Simulation summary

## Al6 Nb1 Ta1 [C2/m], neutral niobium-on-aluminum antisite (next to 8 Al, 3 Nb and 1 Ta), simulation box of 24 atoms
PBE results
electronic density of states near the Fermi level (within about 0.4 eV): 0.326 states/eV per atom